1. Au2CoSn [Fm-3m, #225]: PBEsol (remark: not the ground state) cell volume per atom 16.7 A^3/atom